[hybrid DFT (HSE06)] zinc-blende InP, antisite P on the In sublattice (P_In), charge +1, spin 1/2, about C3v symmetry, nucleus: In with 4 P at 2.54 to 2.65 Å, 4.8 Å from the atom with the most spin, mean of 6 alike (remark: its structure isn't quite that of the measured centre; the isotropic part lacks core polarization): ¹¹⁵In hyperfine A-tensor eigenvalue with the smallest absolute value = -12.2 MHz, intermediate-magnitude principal value of the ¹¹⁵In hyperfine tensor = -13.0 MHz, ¹¹⁵In HFC tensor principal value of greatest magnitude = -15.2 MHz
[hybrid DFT (HSE06)] bixbyite In2O3 (space group Ia-3), Al on In's site next to N on O's site, charge +2, spin 1/2, on the In site with 6 O at a mean 2.19 Å, about C1 symmetry, nucleus: In with 5 O at 2.10 to 2.17 Å, 3.04 Å from the atom with the most spin (remark: the isotropic part lacks core polarization): ¹¹⁵In hyperfine A-tensor eigenvalue with the smallest absolute value = -12.7 MHz, intermediate-magnitude principal value of the ¹¹⁵In hyperfine tensor = -24.4 MHz, ¹¹⁵In HFC tensor principal value of greatest magnitude = -25.5 MHz